Calculated properties

C-type O3Y2, pair made of O-site F and Y-site Hf, charge -1, spin 1/2, on the Y site with 6 O at a mean 2.28 Å, about C1 symmetry, nucleus: Y with 6 O at 2.24 to 2.38 Å, 3.71 Å from the atom with the most spin by DD-PBE0 on HSE06 geometries (remark: hardly checked against measurements for such a metal; the orbital term is left out, and may be large; the isotropic part lacks core polarization) => isotropic ⁸⁹Y hyperfine coupling a -21.5 MHz, axial ⁸⁹Y hyperfine coupling b (A∥ = a + 2b) -2.98 MHz
wurtzite AlN (space group P63mc, no. 186), pair made of Al-site Y and a N self-interstitial, charge +2, spin 1/2, about C1 symmetry, nucleus: Y with 6 N at 2.11 to 3.10 Å, part of the defect, 2.35 Å from the atom with the most spin by r2SCAN on HSE06 geometries (remark: the isotropic part lacks core polarization) => isotropic ⁸⁹Y hyperfine coupling a 4.29 MHz, axial ⁸⁹Y hyperfine coupling b (A∥ = a + 2b) -0.62 MHz
monoclinic O2Zr (space group P21/c, no. 14), pair made of Zr-site Nb and Zr-site Y, charge -1, spin 1/2, about C1 symmetry, nucleus: Y with 7 O at 2.18 to 2.37 Å, part of the defect, 3.33 Å from the atom with the most spin by DD-PBE0 on HSE06 geometries (remark: hardly checked against measurements for such a metal; the isotropic part lacks core polarization) => isotropic ⁸⁹Y hyperfine coupling a -1.59 MHz, axial ⁸⁹Y hyperfine coupling b (A∥ = a + 2b) -0.17 MHz